Simulation summary

When perovskite SrTiO3 with 6 Zr for Ti in 8 formula units (one quasi-random cell, stress-free, space group P21, pseudocubic axes a ≤ b ≤ c) is calculated with r2SCAN+rVV10 (remark: this method missed its lab check; the cell is polar, so this may be a frozen ferroelectric's response; omits the quantum motion that keeps real SrTiO3 non-polar), the polar soft-mode frequency ωSM along a is 103 cm-1, the frequency of the b-polarised soft phonon is 187 cm-1, the frequency of the c-polarised soft phonon is 259 cm-1, the ratio of the soft-mode dielectric strength to the ionic permittivity along a is 0.25, the soft-mode fraction of the ionic dielectric constant along b is 0.29 and the soft-mode fraction of the ionic dielectric tensor component ε_ion,cc is 0.11.
We ran DFT (LDA) on rutile TiO2 with 2 La for Ti and 2 interstitial Li in 8 formula units (lowest arrangement found, stress-free, space group Ima2, the ideal rutile cell's axes a ≤ b) (remark: the same calculation in r2SCAN+rVV10 missed its lab check; the cell is polar, so this may be a frozen ferroelectric's response; undoped rutile TiO2 comes out much too soft) and found that its polar soft-mode frequency ωSM along a is 52 cm-1, its frequency of the b-polarised soft phonon is 52 cm-1, its frequency of the c-polarised soft phonon is 159 cm-1, its ratio of the soft-mode dielectric strength to the ionic permittivity along a is 0.28, its soft-mode fraction of the ionic dielectric constant along b is 0.28 and its soft-mode fraction of the ionic dielectric tensor component ε_ion,cc is 0.12.
We ran DFT (PBEsol) on an anatase cell of 16 TiO2 units in which barium replaces 1 of the titanium atoms and 1 oxygen atom is missing (stress-free P1 structure, lowest-energy arrangement identified, parent anatase axes, a ≤ b) (remark: the same calculation in r2SCAN+rVV10 missed its lab check; the anatase cell is partly reconstructed; functionals disagree on whether it's polar; the cell is polar, so this may be a frozen ferroelectric's response) and found that its polar soft-mode frequency ωSM along a is 46 cm-1, its frequency of the b-polarised soft phonon is 142 cm-1, its frequency of the c-polarised soft phonon is 350 cm-1, its ratio of the soft-mode dielectric strength to the ionic permittivity along a is 0.10, its soft-mode fraction of the ionic dielectric constant along b is 0.12 and its soft-mode fraction of the ionic dielectric tensor component ε_ion,cc is 0.09.
We ran r2SCAN+rVV10 on perovskite SrTiO3 with 1 Ga and 1 Nb both substituting for Ti per 4 formula units (minimum-energy configuration among those sampled, fully optimized, P4 symmetry, a ≤ b ≤ c in pseudocubic notation) (remark: this method missed its lab check; functionals disagree on whether it's polar; the cell is polar, so this may be a frozen ferroelectric's response; omits the quantum motion that keeps real SrTiO3 non-polar) and found that its polar soft-mode frequency ωSM along a is 65 cm-1, its frequency of the b-polarised soft phonon is 65 cm-1, its frequency of the c-polarised soft phonon is 101 cm-1, its ratio of the soft-mode dielectric strength to the ionic permittivity along a is 0.12, its soft-mode fraction of the ionic dielectric constant along b is 0.12 and its soft-mode fraction of the ionic dielectric tensor component ε_ion,cc is 0.82.
When Hf-substituted perovskite SrTiO3 (1 Hf on Ti sites per 4 formula units) (stress-free, space group P1, pseudocubic axes a ≤ b ≤ c) is calculated with DFT (LDA) (remark: the same calculation in r2SCAN+rVV10 missed its lab check; the cell is polar, so this may be a frozen ferroelectric's response; its symmetry isn't settled; omits the quantum motion that keeps real SrTiO3 non-polar), the polar soft-mode frequency ωSM along a is 28 cm-1, the frequency of the b-polarised soft phonon is 71 cm-1, the frequency of the c-polarised soft phonon is 38 cm-1, the ratio of the soft-mode dielectric strength to the ionic permittivity along a is 0.15, the soft-mode fraction of the ionic dielectric constant along b is 0.17 and the soft-mode fraction of the ionic dielectric tensor component ε_ion,cc is 0.12.
We ran DFT (LDA) on rutile TiO2 ((101) film at -3% biaxial strain, space group P21/c, the ideal rutile cell's axes) (remark: the same calculation in r2SCAN+rVV10 missed its lab check; r2SCAN+rVV10 missed a lab check of how strain shifts anatase's soft mode; undoped rutile TiO2 comes out much too soft) and found that its polar soft-mode frequency ωSM along a is 125 cm-1, its frequency of the b-polarised soft phonon is 93 cm-1, its frequency of the c-polarised soft phonon is 125 cm-1, its ratio of the soft-mode dielectric strength to the ionic permittivity along a is 0.85, its soft-mode fraction of the ionic dielectric constant along b is 0.20 and its soft-mode fraction of the ionic dielectric tensor component ε_ion,cc is 0.43.
We ran r2SCAN+rVV10 on Sn-substituted rutile TiO2 (3 Sn_Ti per 8-f.u. cell) (single quasi-random configuration, unstressed, Imm2 (No. 44), undistorted rutile cell axes, a ≤ b) (remark: this method missed its lab check; functionals give different space groups; the cell is polar, so this may be a frozen ferroelectric's response; undoped rutile TiO2 comes out much too soft) and found that its polar soft-mode frequency ωSM along a is 101 cm-1, its frequency of the b-polarised soft phonon is 101 cm-1, its frequency of the c-polarised soft phonon is 293 cm-1, its ratio of the soft-mode dielectric strength to the ionic permittivity along a is 0.11, its soft-mode fraction of the ionic dielectric constant along b is 0.11 and its soft-mode fraction of the ionic dielectric tensor component ε_ion,cc is 0.54.
When perovskite SrZrO3 (stress-free, space group Pnma, pseudocubic axes a ≤ b ≤ c) is calculated with DFT (PBEsol) (remark: the same calculation in r2SCAN+rVV10 missed its lab check), the polar soft-mode frequency ωSM along a is 112 cm-1, the frequency of the b-polarised soft phonon is 142 cm-1, the frequency of the c-polarised soft phonon is 142 cm-1, the ratio of the soft-mode dielectric strength to the ionic permittivity along a is 0.32, the soft-mode fraction of the ionic dielectric constant along b is 0.14 and the soft-mode fraction of the ionic dielectric tensor component ε_ion,cc is 0.14.
When rutile TiO2:Ga (3 Ga_Ti + 1 Ga_i per 12 f.u.) (lowest in energy of the arrangements tried, relaxed to σij = 0, P1 space group, indexed on the ideal rutile cell with a ≤ b) is calculated with DFT (LDA) (remark: the same calculation in r2SCAN+rVV10 missed its lab check; the rutile cell can't hold a distortion that may lower it; undoped rutile TiO2 comes out much too soft), the polar soft-mode frequency ωSM along a is 123 cm-1, the frequency of the b-polarised soft phonon is 75 cm-1, the frequency of the c-polarised soft phonon is 81 cm-1, the ratio of the soft-mode dielectric strength to the ionic permittivity along a is 0.14, the soft-mode fraction of the ionic dielectric constant along b is 0.24 and the soft-mode fraction of the ionic dielectric tensor component ε_ion,cc is 0.17.
When rutile TiO2 codoped with 1 Al_Ti and 1 F_O per 8 f.u. (most energetically favorable configuration examined, (110) film with 0% biaxial misfit strain, symmetry Cm, ideal rutile parent-cell axes a ≤ b) is calculated with r2SCAN+rVV10 (remark: this method missed its lab check; the cell is polar, so this may be a frozen ferroelectric's response; r2SCAN+rVV10 missed a lab check of how strain shifts anatase's soft mode; undoped rutile TiO2 comes out much too soft), the polar soft-mode frequency ωSM along a is 99 cm-1, the frequency of the b-polarised soft phonon is 99 cm-1, the frequency of the c-polarised soft phonon is 119 cm-1, the ratio of the soft-mode dielectric strength to the ionic permittivity along a is 0.14, the soft-mode fraction of the ionic dielectric constant along b is 0.14 and the soft-mode fraction of the ionic dielectric tensor component ε_ion,cc is 0.64.
When a (110)-oriented TiO2/ZrO2 superlattice in the rutile structure (alternating 2 and 2 cation layers, zero stress, space group P-1, ideal rutile axes with a ≤ b) is calculated with DFT (PBEsol) (remark: the same calculation in r2SCAN+rVV10 missed its lab check; undoped rutile TiO2 comes out much too soft), the polar soft-mode frequency ωSM along a is 171 cm-1, the frequency of the b-polarised soft phonon is 157 cm-1, the frequency of the c-polarised soft phonon is 75 cm-1, the ratio of the soft-mode dielectric strength to the ionic permittivity along a is 0.51, the soft-mode fraction of the ionic dielectric constant along b is 0.12 and the soft-mode fraction of the ionic dielectric tensor component ε_ion,cc is 0.32.
When perovskite SrTiO3 ((110) film clamped to the lattice of LaNiO3, space group Imma, pseudocubic axes a ≤ b) is calculated with DFT (LDA) (remark: the same calculation in r2SCAN+rVV10 missed its lab check; functionals disagree on whether it's polar; r2SCAN+rVV10 missed a lab check of how strain shifts anatase's soft mode; omits the quantum motion that keeps real SrTiO3 non-polar), the polar soft-mode frequency ωSM along a is 73 cm-1, the frequency of the b-polarised soft phonon is 73 cm-1, the frequency of the c-polarised soft phonon is 166 cm-1, the ratio of the soft-mode dielectric strength to the ionic permittivity along a is 0.26, the soft-mode fraction of the ionic dielectric constant along b is 0.76 and the soft-mode fraction of the ionic dielectric tensor component ε_ion,cc is 0.60.